HSE06+D3(BJ) gives a 2D sheet of ScHfTe<sub>4</sub> [P2/m, no. 10] (1-layer) (remark: doubtful: it includes the strain energy of another functional's geometry) a ΔH<sub>f</sub> of -0.8 eV atom⁻¹.
EAM (force field) gives TiCoNi<sub>6</sub> [P4/mmm, no. 123] a cell volume per atom of 12 Å³/atom.
r2SCAN+D3(BJ) gives a sheet of HfTaNb2S8 [C2/m] (1 layer) a density of electronic states g(E) within roughly 0.2 eV on either side of the Fermi level of 0.358 states/eV per atom.
PBEsol gives MgHg<sub>5</sub>SeTe<sub>5</sub> [Cm, no. 8] a bulk modulus B<sub>0</sub> of 42 GPa.